asymmetric 64° grain boundary in hexagonal close-packed ruthenium with boundary planes (8 -9 1 12)/(3 2 -5 -18)
functional: PBEsol + Landauer transport
remark: the same calculation in r2SCAN missed its lab check; a form of nearly equal energy has another resistance
specific resistance: 0.692 fΩ m²
mean electron reflection probability (incident from the (8 -9 1 12) grain): 53.4 %
mean electron reflection probability (incident from the (3 2 -5 -18) grain): 55.2 %
Landauer conductance per area: 0.7850 ×10¹⁵ S/m²

Rh(111)/Ir(111) interface between fcc Rh and fcc Ir, the lowest in energy of 3 small samples, listed from the bottom up, strained by up to 0.6%, close-packed rows parallel, with about 25% of the atoms exchanged at random between the two interfacial planes
functional: PBEsol + spin-orbit coupling + Landauer transport
remark: the same calculation in r2SCAN missed its lab check on sharp joins of pure metals; the mixing is imposed, and needn't be stable
specific resistance: 0.0830 fΩ m²
mean electron reflection probability (incident from the lower Rh): 20.2 %
mean electron reflection probability (incident from the upper Ir): 7.87 %
Landauer conductance per area: 1.692 ×10¹⁵ S/m²

Ir_Al at the asymmetric Σ75 (3 -4 0)/(2 -11 10) GB (θ = 52.2°) in CsCl-structured IrAl, energetically preferred among the arrangements tried, N_antisite/A = 5.95 nm⁻²
functional: r²SCAN + Landauer transport
remark: this method missed its lab check on pure metals' clean boundaries; may not be converged
specific resistance: 9.20 fΩ m²
mean electron reflection probability (incident from the (3 -4 0) grain): 73.8 %
mean electron reflection probability (incident from the (2 -11 10) grain): 74.1 %
Landauer conductance per area: 0.08043 ×10¹⁵ S/m²

junction of face-centered cubic iridium (111) with RuSi(110) in the CsCl structure, from bottom to top, 13:7 cell coincidence, strain no more than 1%, close-packed rows aligned
functional: LAK + Landauer transport
remark: the same calculation in r2SCAN missed its lab check on sharp joins of pure metals; an idealized interface
specific resistance: 3.39 fΩ m²
mean electron reflection probability (incident from the lower Ir): 88.9 %
mean electron reflection probability (incident from the upper RuSi): 49.6 %
Landauer conductance per area: 0.2045 ×10¹⁵ S/m²